Computed values

Sr4As2BrI in R-3m by mBEEF -> volume 35.6 Å^3/atom
YHfCu2 in P4/mmm, no. 123 by r2SCAN -> volume 18.7 Å^3/atom